First-principles data

We ran r2SCAN molecular dynamics on a recoil event initiated on the gallium sublattice of gallium(III) phosphide [No. 216] (E_PKA = 14.3 eV, single run, coordination 4 P, 144-atom box, 0 K, recoil angle ≈3° to [111] and 3° to a PKA-to-neighbor bond vector, impact parameter b = 0.1 Å for P 2.4 Å ahead) and found that its kinetic energy of the struck atom (at 58.6 fs) is 0.30 eV, its kinetic energy of the struck atom (at 86.92 fs) is 0.21 eV, its kinetic energy of the struck atom (at 131.08 fs) is 0.13 eV, its kinetic energy of the struck atom (at 193.7 fs) is 0.15 eV, its kinetic energy of the struck atom (at 292.82 fs) is 0.43 eV and its kinetic energy of the struck atom (at 433.69 fs) is 0.16 eV. When a defect pair of a germanium-on-zirconium substitution and a lanthanum-on-zirconium substitution in monoclinic zirconium dioxide (charge 0, spin 1/2, about C1 symmetry, nucleus: La with 7 O at 2.24 to 2.52 Å, part of the defect, 4.46 Å from the atom with the most spin) is calculated with HSE06 (remark: a lower, rearranged state exists), the net spin on the atom (in its Voronoi cell) is 0.009 electrons, the net s spin on the atom (in its PAW sphere) is 0.001 electrons, the net p spin on the atom (in its PAW sphere) is 0.006 electrons, the net d spin on the atom (in its PAW sphere) is 0.001 electrons and the net f spin on the atom (in its PAW sphere) is 0.001 electrons. We ran B2GP-PLYP-D3(BJ)//ωB97X-D3(BJ) on gaseous Ni(vtms)(CO)3 (name: tricarbonyl(vinyltrimethylsilane)nickel) (remark: not checked against measurements; the double hybrid and the other functionals disagree) and found that its vertical ionization energy is 9.63 eV and its adiabatic ionization energy is 9.38 eV. When the reaction MoF5* → MoF4* + F* on Si-terminated Mo3Si(110) precovered with 5.9 CH3 per nm² (slab area 1.35 × 10⁻¹⁴ cm² per cell) is calculated with rev-vdW-DF2 (remark: the surface itself rearranges; the layer rearranges into a higher form than its reference, and a lower one may exist; further bonds break past the saddle), the Mo-F distance in the transition state (breaking bond) is 2.68 Å, the magnitude of the transition state's imaginary frequency (rigid slab) is 86 cm-1, the net Bader charge on the adsorbate in the transition state is -2.10 e and the zero-point correction to the forward barrier is -0.02 eV. When Al(C2H5)Cl adsorbate on Al/Cu-terminated η2-CuAl(001) slab (axes b < c < a) is calculated with optB88-vdW//rev-vdW-DF2 (remark: the same calculation in rev-vdW-DF2 missed its lab check), the formation energy (against Al(s), CH4(g), HCl(g) and H2(g)) is -1.16 eV. When a single Pb adatom on bare GaN(10-10) is calculated with HSE06+D3(BJ)//r2SCAN+rVV10 (remark: the same calculation in r2SCAN+rVV10 missed its lab check on metal adatoms), the adsorption energy from the free atom (negative if bound) is -2.744 eV. When a defect pair of a boron-on-magnesium substitution and a titanium-on-magnesium substitution in magnesia [No. 225] (charge +2, spin 1/2, about C1 symmetry, nucleus: B with 3 O at 1.40 Å and 3 Mg at 2.43 Å, part of the defect, 3.67 Å from the atom with the most spin) is calculated with r2SCAN on HSE06 geometries, the quadrupole coupling eQVzz/h of ¹¹B is 3.48 MHz and the net spin on the atom (in its Voronoi cell) is 0.000 electrons. We ran PBEsol on the band of the O-H stretch of hydrogen-bonded OH bonded to two Hf (one mode per cell) at the reacting site after the step O-H* + RuCp2 → O-Ru(C5H5)* + CpH on hydroxylated m-HfO2(-111) with 2.3 terminal and 2.3 bridging OH groups per nm² (computational cell 1.3 nm² in area) (remark: such values missed their lab check in r2SCAN+rVV10; the product may have lower forms) and found that its harmonic wavenumber is 2829 cm-1.